Calculated properties

| compound | symmetry | case | theory | result |
|---|---|---|---|---|
| tetragonal CoV$_2$O$_4$ | I4$_1$/amd, #141 | element: V | PBEsol+U+V (U and V by linear response) | PBEsol+U+V max. site moment 2.50 μ_B |
| SrCaY2O5 | Cmcm | - | r²SCAN | V/N 15 Å^3/atom |
| orthorhombic Mn$_3$Fe$_2$Se$_6$ | C222, #21 | - | r²SCAN | E$_f$ -0.6 eV per atom |
| Cs4AuSbCl10 | I4/mmm | - | r2SCAN+rVV10 | E$_f$ -1.6 eV per atom |
| monoclinic YNbN$_2$I$_2$ | C2/m, #12 | - | r2SCAN+rVV10 | D$_{calc}$ 5.15 g cm⁻³; atomisation energy per atom 5.36 eV per atom |
| tetragonal VIrPt$_2$ | P4/mmm, #123 | - | r²SCAN | maximum magnetic moment on an individual atom 1.36 μ_B; volume magnetization μ$_{0M}$ 0.19 T; abs((N_↑ − N_↓)/(N_↑ + N_↓)) at E$_F$ 41 %; energy by which FM order is favored over the best competing order 27 meV per magnetic atom |
| Cr2VS4 | C2/m | - | r2SCAN+rVV10 | V/N 17 Å^3/atom |
| NaGa2F7 | I4/mmm | - | r²SCAN | D$_{calc}$ 4.57 g cm⁻³; atomisation energy per atom 4.08 eV per atom |
| cubic Cs$_2$NiPdCl$_6$ | Fm$\bar{3}$m, #225 | - | r2SCAN+U | maximum magnetic moment on an individual atom 1.57 μ_B; volume magnetization μ$_{0M}$ 0.00 T |
| hexagonal SiP$_2$O$_7$ (silicon pyrophosphate) | P6$_3$/m, #176 | - | HSE | calculated energy gap 8.2 eV |
| cubic SrCaMgAg | F$\bar{4}$3m, #216 | - | r²SCAN | E$_f$ -0.1 eV per atom |
| tetragonal MgZn$_3$Se$_4$ | P$\bar{4}$m2, #115 | - | an optimally tuned hybrid (PBE-based) | tuned fraction of short-range exact exchange 41.3 %; Wannier spread Ω of the orbital used for tuning 2.29 Å² |